First-principles data

rhombohedral PdPtAg2 (space group R-3m) by r²SCAN+rVV10 -> magnetic moment 0.00 μB/atom
Sc2HfPt5 (space group P4/mmm) by DFT (PBE) -> volume 17.1 Å³/atom
orthorhombic Tl4CuInTe4 (space group I222) by r²SCAN+rVV10 -> volume 33.5 Å³/atom
triclinic Ca5Mn2O7 (space group P-1) by HSE06 hybrid DFT -> narrowing of the HSE06 gap on aligning the spins 0.80 eV, HSE06 gap with parallel spins 3.61 eV
rhombohedral V3MoO6 (space group R3) by r²SCAN+U -> formation energy -2.35 eV/atom
orthorhombic LiTa3N4 (space group Pnnm) by r2SCAN meta-GGA -> density 12.48 g/cm³, cohesive energy 6.95 eV/atom, states at Fermi level 0.05 per eV per atom
orthorhombic sodium fluoroborate (NaBF4) (space group P2_12_12_1) by r2SCAN meta-GGA -> magnetic moment 0.00 μB/atom
orthorhombic Ti2WOs3Si3 (space group Ima2) by DFT (PBE) -> density 12.00 g/cm³, energy above competing phases 51 meV/atom, cohesive energy 6.98 eV/atom, states at Fermi level 0.50 per eV per atom
trigonal ordered Cs0.5Na0.5TlBeF4 (space group P-3m1) by HSE06 hybrid DFT -> formation energy -2.85 eV/atom
LaHSe (space group P63/mmc) by HSEsol -> computed least direct gap 2.78 eV, density 6.37 g/cm³, energy above competing phases -112 meV/atom
monoclinic Sr2FeSbO6 (space group C2/m) by r2SCAN meta-GGA -> computed least direct gap 1.62 eV
BaTiFeAs2 (space group I-4m2) by r2SCAN meta-GGA -> formation energy -0.96 eV/atom
tetragonal Tl2CoPdCl6 (space group P4/mmm) by r²SCAN+U+rVV10 -> largest atomic moment 2.60 μB, magnetisation 0.00 T, lead of parallel spins over the best other order -90 meV per magnetic atom
trigonal TeS (space group P3_121) by DFT (PBE) -> magnetic moment 0.00 μB/atom
trigonal sodium lutetium fluoride (NaLuF4) (space group P3) by r2SCAN meta-GGA -> bulk modulus 91 GPa
Zr3N4 (space group Fd-3m) by DFT (PBE) -> magnetic moment 0.00 μB/atom
LaSc2UO6 (space group Pmc21) by r²SCAN+U -> volume 13.2 Å³/atom
cubic ScZrCoCu (space group F-43m) by DFT (PBE) -> formation energy -0.26 eV/atom
rhombohedral ordered Cs0.875Rb0.125PF6 (space group R-3) by r²SCAN0 -> formation energy -3.14 eV/atom
hexagonal SrPa2O6 (space group P6_3/mmc) by r2SCAN meta-GGA -> magnetic moment 0.00 μB/atom
monoclinic Sr2As2O3Se2 (space group C2/c) by r2SCAN meta-GGA -> formation energy -1.67 eV/atom
tetragonal ScZrN2 (space group P4/mmm) by r²SCAN, from the elastic constants -> longitudinal sound speed of a polycrystal 9.09 km/s, shear sound speed of a polycrystal 5.55 km/s, Debye temperature from the elastic constants 803 K
orthorhombic Sc(CN2)F (space group Pmmm) by r2SCAN meta-GGA -> volume 14.3 Å³/atom
HgAl2Te4 (space group I-4) by r2SCAN meta-GGA -> formation energy -0.48 eV/atom